Simulation summary

| Compound | System | Theory | Remark | Result |
|---|---|---|---|---|
| In–Sb bond cleavage in In(OH)2(H2O)-SbH2 (a cluster model of InSb) by OH⁻ in aqueous solution | with 3 extra water molecules treated explicitly, 1 mol L⁻¹ etchant, via hydrolysis | r²SCAN-D4/SMD//B3LYP-D4 | this method missed its lab check; the metal has fewer neighbors than in many solids, so may react far more easily than its film; the metal may hold too few waters; ωB97M-V's barriers on metals are below measured ones | Gibbs free energy barrier at 25 °C (largest rise from the reactants or any preceding minimum) 114.9 kJ/mol; log10 of the pseudo-first-order Eyring rate constant per bond in s⁻¹ at 25 °C and 1 mol/L etchant -7.3 |
| breaking of the Ge-O bond in a cluster model of SiGe oxide, Ge(OH)3-OSiH3, on reaction with HCl in the aqueous phase | associative reaction path, 1 M etchant as a preformed complex, 3 added explicit waters | DLPNO-CCSD(T)/CBS//B3LYP-D4 plus ωB97M-V/SMD solvation | this method missed its lab check | Gibbs free energy barrier at 25 °C (largest rise from the reactants or any preceding minimum) 39.9 kJ/mol; log10 of the reaction rate per bond in 1/s from the Eyring equation at 25 °C with the preassociated etchant complex at 1 M 5.8 |
| aqueous cleavage of the Ga-O bond of Ga(OH)2(H2O)-OSi(OH)3 (a cluster model of a silicate of Ga) by acid hydrolysis with H3O⁺ | with 3 extra water molecules treated explicitly, 1 mol L⁻¹ etchant, via hydrolysis | ωB97M-V/C-PCM//B3LYP-D4 | this method missed its lab check; the metal has fewer neighbors than in many solids, so may react far more easily than its film; the metal may hold too few waters; ωB97M-V's barriers on metals are below measured ones; forms with a further bridge, which can be much lower, were left out | Gibbs free energy barrier at 25 °C (largest rise from the reactants or any preceding minimum) 21.7 kJ/mol; log10 of the pseudo-first-order Eyring rate constant per bond in s⁻¹ at 25 °C and 1 mol/L etchant 9.0 |
| the aqueous cleavage of the In-O bond of In(OH)2(H2O)-OIn(OH)2(H2O) (a cluster model of In2O3) by acetic acid | 3 further explicit waters, etchant at 1 mol/L, an alternative to the lowest path found, a path on which the metal first binds the new group | ωB97M-V/SMD//B3LYP-D4 | this method missed its lab check; the metal has fewer neighbors than in many solids, so may react far more easily than its film; the metal may hold too few waters; ωB97M-V's barriers on metals are below measured ones; forms with a further bridge, which can be much lower, were left out | Gibbs free energy barrier at 25 °C (largest rise from the reactants or any preceding minimum) 43.6 kJ/mol |
| aqueous cleavage of the Si-O bond of Si(OSi(OH)3)2(OH)-OSi(OH)3 (a cluster model of SiO2) by acid hydrolysis with H3O⁺ | 3 additional explicit H₂O, etchant at 1 mol L⁻¹, alternative pathway (direct, no adduct) rather than the lowest found | r²SCAN-D4/SMD//B3LYP-D4 | this method missed its lab check; probably too high, as the hydronium must stay beside the bond | Gibbs free energy barrier at 25 °C (largest rise from the reactants or any preceding minimum) 94.7 kJ/mol |
| oxidation of the Si–Ge bond in the SiGe cluster model SiF3-GeH3 by HO2⁻ in water | 3 extra explicit H2O, [etchant] = 1 M, multistep oxidation pathway | r²SCAN-D4/SMD//B3LYP-D4 | this method missed its lab check; ωB97M-V's barriers for Ge and SiGe are far above those from measured etch rates | Gibbs free energy barrier at 25 °C (largest rise from the reactants or any preceding minimum) 18.6 kJ/mol; log10 of the pseudo-first-order Eyring rate constant per bond in s⁻¹ at 25 °C and 1 mol/L etchant 9.5 |
| aqueous oxidation of the Si-Si bond of SiH-Si under the dimer of a nine-atom cage cut from Si(100) and capped with H (a cluster model of silicon) by HO2⁻ | 3 extra explicit H2O, [etchant] = 1 M, multistep oxidation pathway | LC-ωPBE-D3(BJ)/SMD//B3LYP-D4 | this method missed its lab check | Gibbs free energy barrier at 25 °C (largest rise from the reactants or any preceding minimum) 75.3 kJ/mol; log10 of the pseudo-first-order Eyring rate constant per bond in s⁻¹ at 25 °C and 1 mol/L etchant -0.4 |
| aqueous cleavage of the Si-Si bond of Si(AsH2)(SiH3)(OH)-SiH3 (a cluster model of silicon with arsenic) by F⁻ | 3 extra explicit H2O, [etchant] = 1 M, associative pathway | ωB97M-V/SMD//B3LYP-D4 | this method missed its lab check | Gibbs free energy barrier at 25 °C (largest rise from the reactants or any preceding minimum) 66.5 kJ/mol; log10 of the pseudo-first-order Eyring rate constant per bond in s⁻¹ at 25 °C and 1 mol/L etchant 1.1; log k2 (Eyring, per bond, k2 in M⁻¹ s⁻¹, 25 °C, infinite dilution) 1.1 |
| cleavage of the Ge–Si bond by aqueous F⁻ in the GeF3-SiH3 cluster model of SiGe | 3 extra explicit H2O, [etchant] = 1 M, associative pathway | LC-ωPBE-D3(BJ)/SMD//B3LYP-D4 | this method missed its lab check; ωB97M-V's barriers for Ge and SiGe are far above those from measured etch rates | Gibbs free energy barrier at 25 °C (largest rise from the reactants or any preceding minimum) 163.4 kJ/mol; log10 of the pseudo-first-order Eyring rate constant per bond in s⁻¹ at 25 °C and 1 mol/L etchant -15.8 |
| the aqueous cleavage of the Zn-O bond of Zn(OH)(H2O)2-OZn(OH)(H2O)2 (a cluster model of an oxide of In, Ga, Zn or Sn, such as IGZO or ITO) by HF | 3 further explicit waters, etchant at 1 mol/L, an alternative to the lowest path found, a path on which the metal first binds the new group | ωB97M-V/C-PCM//B3LYP-D4 | this method missed its lab check; the metal has fewer neighbors than in many solids, so may react far more easily than its film; the metal may hold too few waters; ωB97M-V's barriers on metals are below measured ones; forms with a further bridge, which can be much lower, were left out | Gibbs free energy barrier at 25 °C (largest rise from the reactants or any preceding minimum) 39.0 kJ/mol |
| aqueous cleavage of the Si-O bond of SiF3-OPO(OH)2 (a cluster model of phosphosilicate glass) by HF with H3O⁺ | associative reaction path, 1 M etchant as a preformed complex, 3 added explicit waters | ωB97M-V/C-PCM//B3LYP-D4 | this method missed its lab check | Gibbs free energy barrier at 25 °C (largest rise from the reactants or any preceding minimum) 29.5 kJ/mol; log10 of the reaction rate per bond in 1/s from the Eyring equation at 25 °C with the preassociated etchant complex at 1 M 7.6 |
| the aqueous cleavage of the Si-N bond of Si(SiH3)(NH2)2-NHSiH3 (a cluster model of silicon-rich nitride) by acid hydrolysis with H3O⁺ | 3 further explicit waters, etchant at 1 mol/L, an alternative to the lowest path found, associative path | LC-ωPBE-D3(BJ)/SMD//B3LYP-D4 | this method missed its lab check; ωB97M-V's Si-N barriers are far below those from measured etch rates | Gibbs free energy barrier at 25 °C (largest rise from the reactants or any preceding minimum) 69.7 kJ/mol |
| acid hydrolysis of the Si–N bond in the SiCN cluster model Si(NH2)3-NHCH3 by aqueous H3O⁺ | microsolvated by 3 extra waters, 1 mol/L etchant, associative route, not the most favorable path found | r²SCAN-D4/SMD//B3LYP-D4 | this method missed its lab check; ωB97M-V's Si-N barriers are far below those from measured etch rates | Gibbs free energy barrier at 25 °C (largest rise from the reactants or any preceding minimum) 25.1 kJ/mol |
| cleavage of the Si–Ge bond by aqueous F⁻ in the Si(GeH3)2F-GeH3 cluster model of SiGe | 3 extra explicit H2O, [etchant] = 1 M, associative pathway | r²SCAN-D4/SMD//B3LYP-D4 | this method missed its lab check; ωB97M-V's barriers for Ge and SiGe are far above those from measured etch rates | Gibbs free energy barrier at 25 °C (largest rise from the reactants or any preceding minimum) 48.9 kJ/mol; log10 of the pseudo-first-order Eyring rate constant per bond in s⁻¹ at 25 °C and 1 mol/L etchant 4.2 |
| In–As bond cleavage in In(OH)2(H2O)-AsH2 (a cluster model of InAs) by OH⁻ in aqueous solution | 3 further explicit waters, etchant at 1 mol/L, an alternative to the lowest path found, hydrolysis | ωB97M-V/SMD//B3LYP-D4 | this method missed its lab check; the metal has fewer neighbors than in many solids, so may react far more easily than its film; the metal may hold too few waters; ωB97M-V's barriers on metals are below measured ones | Gibbs free energy barrier at 25 °C (largest rise from the reactants or any preceding minimum) 113.7 kJ/mol |
| OH⁻-induced Si–Si cleavage of SiF3-Si(SiH3)3 in water (cluster model for Si) | 3 extra explicit H2O, [etchant] = 1 M, associative pathway | r²SCAN-D4/SMD//B3LYP-D4 | this method missed its lab check | Gibbs free energy barrier at 25 °C (largest rise from the reactants or any preceding minimum) 38.5 kJ/mol; log10 of the pseudo-first-order Eyring rate constant per bond in s⁻¹ at 25 °C and 1 mol/L etchant 6.1 |
| Si–H bond scission by F⁻(aq) in the silicon model cluster SiH(SiH3)2–H | 4 extra explicit H2O, [etchant] = 1 M, associative pathway | ωB97M-V/C-PCM//B3LYP-D4 | this method missed its lab check | Gibbs free energy barrier at 25 °C (largest rise from the reactants or any preceding minimum) 110.2 kJ/mol; log10 of the pseudo-first-order Eyring rate constant per bond in s⁻¹ at 25 °C and 1 mol/L etchant -6.5 |
| Si–Cl bond-breaking reaction in water between H3PO4 and the Si(SiH3)3–Cl cluster model of halogen-etched Si | 3 extra explicit H2O, [etchant] = 1 M, associative pathway | PBE0-D3(BJ)/SMD//B3LYP-D4 | this method missed its lab check; rough, as its top isn't a saddle | Gibbs free energy barrier at 25 °C (largest rise from the reactants or any preceding minimum) 73.1 kJ/mol; log10 of the pseudo-first-order Eyring rate constant per bond in s⁻¹ at 25 °C and 1 mol/L etchant 0.0 |
| aqueous oxidation of the Si-C bond of Si(OH)3-CH3 (a cluster model of a low-k organosilicate) by HO2⁻ | 3 extra explicit H2O, [etchant] = 1 M, multistep oxidation pathway | ωB97M-V/SMD//B3LYP-D4 | this method missed its lab check; probably too high, as this functional overestimates saddles with a long O-O bond | Gibbs free energy barrier at 25 °C (largest rise from the reactants or any preceding minimum) 128.0 kJ/mol; log10 of the pseudo-first-order Eyring rate constant per bond in s⁻¹ at 25 °C and 1 mol/L etchant -9.6; log k2 (Eyring, per bond, k2 in M⁻¹ s⁻¹, 25 °C, infinite dilution) -8.2 |
| the aqueous cleavage of the Si-O bond of Si(NH2)3-OSiH3 (a cluster model of silicon oxynitride) by acid hydrolysis with H3O⁺ | 3 further explicit waters, etchant at 1 mol/L, an alternative to the lowest path found, associative path | ωB97M-V/C-PCM//B3LYP-D4 | this method missed its lab check | Gibbs free energy barrier at 25 °C (largest rise from the reactants or any preceding minimum) 110.7 kJ/mol |
| cleavage of the Hf–O bond by aqueous F⁻ in the Hf(OH)3-OHf(OH)3 cluster model of HfO2 | explicit solvation by 3 further H2O, 1 mol dm⁻³ etchant, mechanism in which the metal first coordinates the new ligand | LC-ωPBE-D3(BJ)/SMD//B3LYP-D4 | this method missed its lab check; the metal has fewer neighbors than in many solids, so may react far more easily than its film; the metal may hold too few waters; ωB97M-V's barriers on metals are below measured ones; forms with a further bridge, which can be much lower, were left out | Gibbs free energy barrier at 25 °C (largest rise from the reactants or any preceding minimum) 52.3 kJ/mol; log10 of the pseudo-first-order Eyring rate constant per bond in s⁻¹ at 25 °C and 1 mol/L etchant 3.6 |
| the aqueous cleavage of the Ta-O bond of TaO(OH)2-OTaO(OH)2 (a cluster model of Ta2O5) by HF with H3O⁺ | 3 further explicit waters, etchant at 1 mol/L, its parts already together, an alternative to the lowest path found, a path on which the metal first binds the new group | ωB97M-V/SMD//B3LYP-D4 | this method missed its lab check; the metal has fewer neighbors than in many solids, so may react far more easily than its film; the metal may hold too few waters; ωB97M-V's barriers on metals are below measured ones; forms with a further bridge, which can be much lower, were left out | Gibbs free energy barrier at 25 °C (largest rise from the reactants or any preceding minimum) 77.7 kJ/mol |
| SiF3-OSiH3 + HF2⁻ + NH4⁺ reaction (aqueous, Si-O cleavage, SiO2 cluster model) | associative reaction path, 1 M etchant as a preformed complex, 3 added explicit waters | ωB97M-V/SMD//B3LYP-D4 | this method missed its lab check | Gibbs free energy barrier at 25 °C (largest rise from the reactants or any preceding minimum) 21.1 kJ/mol; log10 of the reaction rate per bond in 1/s from the Eyring equation at 25 °C with the preassociated etchant complex at 1 M 9.1 |
| the aqueous oxidation of the Ge-Si bond of Ge(OSiH3)3-SiH3 (a cluster model of SiGe under its native oxide) by peracetic acid | 3 further explicit waters, etchant at 1 mol/L, multistep oxidation | LC-ωPBE-D3(BJ)/SMD//B3LYP-D4 | this method missed its lab check; ωB97M-V's barriers for Ge and SiGe are far above those from measured etch rates | Gibbs free energy barrier at 25 °C (largest rise from the reactants or any preceding minimum) 89.9 kJ/mol; log10 of the pseudo-first-order Eyring rate constant per bond in s⁻¹ at 25 °C and 1 mol/L etchant -3.0 |